Computed values

Crystal; Case; Method; Remark; Result
amorphous SiO2 with 4.1 OH per nm²; "MoF6 adsorbed on a full inhibitor layer of butylphosphonic acid (bound by BuPO3H2 + OH* → PC4H10O3* + H2O; 3.4 per nm²), less one molecule per cell,, 1.45 nm² cell, gas at 10 Pa"; transition-state theory on rev-vdW-DF2//r²SCAN+rVV10; "not checked against measurements; one patch of a glass that a learned potential made; the slab has a lower form; with estimated vibrations"; log10 of the equilibrium fractional coverage by the intact molecule at 400 °C, ignoring reactions -8.6
bare (110) face of tungsten; 1-octanethiol adsorbed, 1.48 nm² periodic slab, gas held at 10 Pa; transition-state theory on r²SCAN+rVV10; -; log10 of the equilibrium fractional coverage by the intact molecule at 250 °C, ignoring reactions 0.0
bare (0001) face of ruthenium; "(cyclopentadienyl)tris(dimethylamido)hafnium adsorbed on a full inhibitor layer of N,N-dimethylaniline (bound by PhNMe2 → C8H10N* + ½ H2; 1.9 per nm²), 1.57 nm² periodic slab, gas held at 10 Pa"; transition-state theory on rev-vdW-DF2//r²SCAN+rVV10; "not checked against measurements; with estimated vibrations"; log10 of the equilibrium fractional coverage by the intact molecule at 250 °C, ignoring reactions -9.7
amorphous TiO2 with 4.1 OH per nm²; "tricarbonyl(trimethylenemethane)ruthenium adsorbed on a full inhibitor layer of bis(dimethylamino)dimethylsilane (bound by SiMe2(NMe2)2 + H* → SiC4H12N* + C2H7N; 2.0 per nm²), less one molecule per cell,, 1.46 nm² cell, gas at 10 Pa"; transition-state theory on HSE06-D3(BJ)//r²SCAN+rVV10; "not checked against measurements; one patch of a glass that a learned potential made; with estimated vibrations"; log10 of the equilibrium fractional coverage by the intact molecule at 250 °C, ignoring reactions -6.0
bare (111) face of copper; "RuO4 adsorbed on a full inhibitor layer of acetylacetone (enol) (bound by Hacac → C5H7O2* + ½ H2; 2.7 per nm²), 1.48 nm² periodic slab, gas held at 10 Pa"; transition-state theory on r²SCAN+rVV10; "not checked against measurements; the inhibitors move aside, over an unknown barrier; with estimated vibrations"; log10 of the equilibrium fractional coverage by the intact molecule at 250 °C, ignoring reactions 0.0
beta-Si3N4 (0001) with 6.0 OH and 6.0 NH groups per nm²; bis(ethylcyclopentadienyl)ruthenium adsorbed, 1.50 nm² periodic slab, gas held at 10 Pa; transition-state theory on rev-vdW-DF2//r²SCAN+rVV10; "not checked against measurements; the slab has a lower form"; log10 of the equilibrium fractional coverage by the intact molecule at 250 °C, ignoring reactions -7.4
a-HfO2 with a surface OH coverage of 6.7 per nm²; "HfI4 adsorbed on a full inhibitor layer of butylphosphonic acid (bound by BuPO3H2 + OH* → PC4H10O3* + H2O; 3.3 per nm²), less one molecule per cell,, 1.19 nm² periodic slab, gas held at 10 Pa"; transition-state theory on rev-vdW-DF2//r²SCAN+rVV10; "not checked against measurements; one patch of a glass that a learned potential made; with estimated vibrations"; log10 of the equilibrium fractional coverage by the intact molecule at 250 °C, ignoring reactions -2.0
amorphous Al2O3 with 7.2 OH per nm²; "trimethylgallium adsorbed on a full inhibitor layer of (dimethylamino)trimethylsilane (bound by SiMe3(NMe2) + H* → SiC3H9* + C2H7N; 2.7 per nm²), 1.11 nm² cell, gas at 10 Pa"; transition-state theory on ωB97M-V//r²SCAN+rVV10; "not checked against measurements; one patch of a glass that a learned potential made; the slab has a lower form; with estimated vibrations"; log10 of the equilibrium fractional coverage by the intact molecule at 250 °C, ignoring reactions -6.7
pristine C54-TiSi2(001); trimethoxy(propyl)silane adsorbed, 1.57 nm² periodic slab, gas held at 10 Pa; transition-state theory on rev-vdW-DF2//r²SCAN+rVV10; "not checked against measurements; a lower, reacted state exists; includes a rearrangement of the surface; the slab has a lower form"; log10 of the equilibrium fractional coverage by the intact molecule at 250 °C, ignoring reactions 0.0
bare TiN(100); "HfCl4 adsorbed on a full inhibitor layer of butanal (bound by butanal → C4H7O* + ½ H2; 5.6 per nm²), 1.78 nm² cell, gas at 10 Pa"; transition-state theory on r²SCAN+rVV10; "not checked against measurements; with estimated vibrations"; log10 of the equilibrium fractional coverage by the intact molecule at 250 °C, ignoring reactions -9.6
bare (110) face of molybdenum; "MoO2Br2 adsorbed on a full inhibitor layer of acetylacetone (enol) (bound by Hacac → C5H7O2* + ½ H2; 3.3 per nm²), 1.54 nm² periodic slab, gas held at 10 Pa"; transition-state theory on rev-vdW-DF2//r²SCAN+rVV10; "not checked against measurements; it binds more strongly between the inhibitors; rates may be too high at low temperature; the adsorbed precursor is ionized, so this holds only at about one per cell; with estimated vibrations"; log10 of the equilibrium fractional coverage by the intact molecule at 400 °C, ignoring reactions -8.7